| crystal | symmetry | functional | result |
|---|---|---|---|
| Zr6InBi2 | P-62m | r2SCAN | EFG tensor eigenvalue V_zz for In -9.15 ×10²¹ V/m²; asymmetry parameter η of the In EFG tensor 0.00; magnitude of the In quadrupole coupling constant 171 MHz; highest ν_NQR(In) 28.5 MHz; EFG tensor eigenvalue V_zz for Bi 11.9 ×10²¹ V/m²; asymmetry parameter η of the Bi EFG tensor 0.00 |
| Zn2GaAl3 | P63/mmc, #194 | r2SCAN | ε″ (interband, 3 eV) 8.2; ε″ (interband, 5 eV) 1.3 |
| Hf6GeSb2 | P-62m, #189 | r2SCAN | volume 21.0 Å³/atom |
| Sr2Pt6GeAs | C2/m, #12 | r2SCAN | ε″ (interband, 0.5 eV) 44; ε″ (interband, 0.75 eV) 34; ε″ (interband, 1 eV) 30; ε″ (interband, 1.25 eV) 25; ε″ (interband, 1.5 eV) 21; ε″ (interband, 2 eV) 19 |
| MgHf6Zr | Amm2, #38 | r2SCAN | lightness (L*) 78; a* value 0.00; CIE 1976 b* coordinate -1; C*_ab 1 |
| Ba5PbI4 | I4/m, #87 | r²SCAN+rVV10 | Bader volume averaged over Ba sites 32.0 Å3; Bader volume averaged over Pb sites 64.3 Å3; Bader volume averaged over I sites 52.3 Å3 |
| NiIr | P-6m2 | r2SCAN | σ_abs/V for a small spherical nanoparticle in water at λ = 400–700 nm 9.7 μm²/μm³; σ_abs/V for a small spherical nanoparticle in water at λ = 700–1350 nm 3.0 μm²/μm³ |
| Tl3PbBr5 | P212121, #19 | HSE06 | calculated smallest direct band-gap energy E_g,dir 3.69 eV; calculated band gap with SOC 3.12 eV; calculated lowest direct energy gap with spin–orbit effects 3.12 eV |
| Hg2CdMnO6 | P-1, #2 | r²SCAN+U | EFG tensor eigenvalue V_zz for Cd -4.49 ×10²¹ V/m²; asymmetry parameter η of the Cd EFG tensor 0.77; EFG tensor eigenvalue V_zz for Mn 8.66 ×10²¹ V/m²; asymmetry parameter η of the Mn EFG tensor 0.22; magnitude of the Mn quadrupole coupling constant 69.1 MHz; highest ν_NQR(Mn) 20.5 MHz |
| orthorhombic NiGe | - | r2SCAN | absorptive part ε_2 of the interband dielectric function averaged from 800 to 2500 nm 24 |
| CaSc3Pt4 | P4/mmm | r2SCAN | scandium 3d occupation number per atom 1.8; occupied Sc 3d band centre relative to E_F -3.09 eV; platinum 5d occupation number per atom 9.1; occupied Pt 5d band centre relative to E_F -3.59 eV |
| SrCoSi2 | Cmcm, #63 | r2SCAN | σ_abs/V for a small spherical nanoparticle in water at λ = 400–700 nm 19 μm²/μm³; σ_abs/V for a small spherical nanoparticle in water at λ = 700–1350 nm 8.1 μm²/μm³ |